{"compound": "C12H8AgN2O4(010) surface", "space_group": "P21/c, no. 14", "system": "terminated by H (out of CH), with N, half a layer of C, O (out of CO), H, half a layer of C, C (out of CO), half a layer of C, C, C (out of CH) and H beneath, from the bulk band edges", "method": "r²SCAN+rVV10", "E_vac − E_CBM [eV]": 5.68}
{"compound": "cubic perovskite ZrBaO3(210) surface", "system": "BaO-terminated, with ZrO2 beneath, from the bulk band edges", "method": "HSE", "E_vac − E_CBM [eV]": 0.48}
{"compound": "AlBa3O4F(011) surface", "space_group": "Pnma, no. 62", "system": "F-terminated, with Ba beneath, from the bulk band edges", "method": "HSE", "E_vac − E_CBM [eV]": -1.38}
{"compound": "α-Zn3(PO4)2", "space_group": "C2/c", "system": "(001) surface, ending in ZnO over O, from the bulk band edges", "method": "r²SCAN", "E_vac − E_CBM [eV]": 4.22}
{"compound": "SmMoO4F", "space_group": "P21/c", "system": "(001) surface, ending in O over F (out of OF), O (out of OF) and Mo, from the bulk band edges", "method": "HSE", "remark": "4f levels left out", "E_vac − E_CBM [eV]": 4.38}
{"compound": "Ba7FeB6O18(001) surface", "space_group": "P-1, no. 2", "system": "BO-terminated, with BaO2 beneath, from the bulk band edges", "method": "HSE", "E_vac − E_CBM [eV]": 5.36}
{"compound": "ZnCdSeS(10-14) surface", "space_group": "R3m, no. 160", "system": "Cd-terminated, with S beneath, from the bulk band edges", "method": "HSE", "E_vac − E_CBM [eV]": 3.60}
{"compound": "Na2MnGeO4", "space_group": "Pc", "system": "(011) surface, ending in half a plane of Na over O, from the bulk band edges", "method": "r²SCAN+U", "E_vac − E_CBM [eV]": 2.70}